Task: estimate the r²SCAN result for InVO4 (Cmcm).
Answer: shear modulus 45 GPa and Young's modulus 116 GPa

Task: estimate the r²SCAN result for Sc3Zr2 (#12).
Answer: shear modulus 40 GPa and Young's modulus 99 GPa